According to DFT (PBEsol), a Zr$_{2}$N(221) slab [No. 136] has a WF of 3.22 eV.
At the r2SCAN meta-GGA level, a ZrCuGa$_{2}$(212) slab [No. 123] shows a WF of 4.20 eV.
At the r2SCAN meta-GGA level, the (101) surface of Zr8O3N2 [C2/m] shows a WF of 3.42 eV.
According to r2SCAN meta-GGA, the (331) surface of MgIr2Al [Fm-3m] has a WF of 4.42 eV.
At the RPBE level, a BaRhSn$_{4}$(010) slab [No. 63] shows a WF of 3.83 eV.
At the r2SCAN meta-GGA level, a LiY$_{3}$Zn$_{2}$(01$\bar{1}$3) slab [No. 164] shows a WF of 3.25 eV.
At the r2SCAN meta-GGA level, the (1-21) surface of Fe13Ge2 [P-1] shows a WF of 4.69 eV.
At the r2SCAN meta-GGA level, a LaCuSb$_{2}$(102) slab [No. 129] shows a WF of 3.80 eV.